compound; space group; case; functional; remark; ΔE relative to the R3 configuration [meV per atom]
GaAl3O6; R32; -; WC; doubtful: it includes the strain energy of another functional's geometry; 3.520
InGa3O6; R-3; R-3 chemical order, 12% hetero-pairs; DFT-PBE; doubtful: it includes the strain energy of another functional's geometry; 2.698